Computed values

According to PBEsol on HSE06 geometries, germanium substituting for silicon neighboring germanium substituting for silicon (Ge_Si–Ge_Si) in beta-silicon nitride (charge state -1, total spin 1/2, approximate point group C1) (remark: this charge is never the stable one) has a net spin on all the Ge atoms of 0.31 electrons, a net spin on all the N atoms of 0.49 electrons and a net spin on all the Si atoms of 0.19 electrons.

At the r²SCAN on HSE06 geometries level, germanium substituting for yttrium neighboring zirconium substituting for yttrium (Ge_Y–Zr_Y) in cubic yttrium oxide in Ia-3 (+1 charge state, spin-1/2, at Y sites with 6 and 6 O neighbors at average distances of 2.28 and 2.28 Å respectively, near-C1 symmetry) (remark: this charge is never the stable one) shows a net spin on all the Ge atoms of 0.47 electrons, a net spin on all the O atoms of 0.50 electrons, a net spin on all the Y atoms of 0.03 electrons and a net spin on all the Zr atoms of 0.01 electrons.

At the PBEsol on HSE06 geometries level, germanium substituting for silicon neighboring sulfur substituting for oxygen (Ge_Si–S_O) in α-quartz silica (charge state +1, total spin 1/2, approximate point group C1) shows a net spin on all the Ge atoms of 0.00 electrons, a net spin on all the O atoms of 0.31 electrons, a net spin on all the S atoms of 0.69 electrons and a net spin on all the Si atoms of 0.00 electrons.

According to PBEsol on HSE06 geometries, Ir on Si's site in zinc-blende SiGe in F-43m (an ordered alloy, charge 0, spin 1/2, about C3v symmetry) has a net spin on all the Ge atoms of 0.41 electrons, a net spin on all the Ir atoms of 0.16 electrons and a net spin on all the Si atoms of 0.43 electrons.

According to PBEsol on HSE06 geometries, silicon substituting for germanium neighboring yttrium substituting for germanium (Si_Ge–Y_Ge) in α-quartz germanium dioxide in P3_121 (charge state 0, total spin 1/2, approximate point group C1) (remark: a lower, rearranged state exists) has a net spin on all the Ge atoms of -0.01 electrons, a net spin on all the O atoms of 1.02 electrons, a net spin on all the Si atoms of 0.00 electrons and a net spin on all the Y atoms of -0.01 electrons.

According to HSE06, substitutional yttrium (Y_Ge) in germanium-I (expt. lattice, charge state 0, total spin 1/2, point group ≈ C3v) (remark: this charge is never the stable one; probably depends on the cell's size; sensitive to the k-mesh) has a net spin on all the Ge atoms of 0.99 electrons and a net spin on all the Y atoms of 0.01 electrons.

At the HSE06 level, germanium substituting for zirconium neighboring nitrogen substituting for oxygen (Ge_Zr–N_O) in monoclinic zirconia (S = 1/2 center of charge 0 and roughly C1 symmetry, on the O site coordinated by 3 Zr at 2.09 Å on average) (remark: this charge is never the stable one) shows a net spin on all the Ge atoms of -0.01 electrons, a net spin on all the N atoms of 0.90 electrons, a net spin on all the O atoms of 0.12 electrons and a net spin on all the Zr atoms of -0.01 electrons.

According to DD-PBE0 on HSE06 geometries, Ge on La's site next to Si on La's site in hexagonal La2O3 in P-3m1 (charge +1, spin 1/2, about C1 symmetry) (remark: this charge is never the stable one) has a net spin on all the Ge atoms of 0.49 electrons, a net spin on all the La atoms of 0.03 electrons, a net spin on all the O atoms of 0.48 electrons and a net spin on all the Si atoms of 0.00 electrons.